Calculated properties

- (101) face of α-cristobalite (SiO2) bearing 4.9 silicon–hydrogen bonds per square nanometer, (cyclopentadienyl)tris(dimethylamido)hafnium adsorbed, 1.63 nm² periodic slab model: r2SCAN+rVV10 (remark: not checked against measurements) molecular adsorption energy (negative if bound) -0.64 eV
- bare TiN(100), MoCl5 adsorbed on a full inhibitor layer of pentanenitrile (bound by BuCN → C5H8N* + ½ H2; 2.8 per nm²), 1.78 nm² cell: rev-vdW-DF2//r2SCAN+rVV10 (remark: not checked against measurements) molecular adsorption energy (negative if bound) -2.89 eV
- clean Ru(0001), bis(ethylcyclopentadienyl)ruthenium adsorbed on a full inhibitor layer of chlorotrimethylsilane (bound by SiMe3Cl → SiC3H8Cl* + ½ H2; 2.5 per nm²), less one molecule per cell,, 1.57 nm² periodic slab model: optB88-vdW//r2SCAN+rVV10 (remark: not checked against measurements; a better pose may have been missed; includes a rearrangement of the surface; the inhibitors move aside, over an unknown barrier) molecular adsorption energy (negative if bound) -0.65 eV
- amorphous HfO2 with 6.7 OH/nm², trichloro(cyclopentadienyl)hafnium adsorbed on a full inhibitor layer of acetylacetone (enol) (bound by Hacac + OH* → C5H7O2* + H2O; 3.3 per nm²), less one molecule per cell,, 1.19 nm² periodic slab model: optB88-vdW//r2SCAN+rVV10 (remark: not checked against measurements; one patch of a glass that a learned potential made) molecular adsorption energy (negative if bound) -0.68 eV
- clean W(110), dicarbonyl(methylcyclopentadienyl)(nitrosyl)molybdenum adsorbed on a full inhibitor layer of butanethiol (bound by BuSH → C4H9S* + ½ H2; 6.1 per nm²), 1.48 nm² periodic slab model: rev-vdW-DF2//r2SCAN+rVV10 (remark: not checked against measurements) molecular adsorption energy (negative if bound) -0.38 eV
- bare Cu(111), tetrakis(dimethylamido)hafnium adsorbed on a full inhibitor layer of octylphosphonic acid (bound by OctPO3H2 → PC8H18O3* + ½ H2; 5.4 per nm²), less one molecule per cell,, 1.48 nm² cell: rev-vdW-DF2//r2SCAN+rVV10 (remark: not checked against measurements; the reference layer relaxed to a lower form) molecular adsorption energy (negative if bound) -0.44 eV
- amorphous Si3N4 with 4.3 NH2 and 4.3 NH per nm², carrying the product of N-H* + Ru(cymene)(chd) → N-Ru(cymene)(chd·H)*, H2 adsorbed, 1.16 nm² periodic slab model: HSE06-D3(BJ)//r2SCAN+rVV10 (remark: not checked against measurements; one patch of a glass that a learned potential made; the reference surface relaxed to a lower form; the slab has a lower form) molecular adsorption energy (negative if bound) -0.14 eV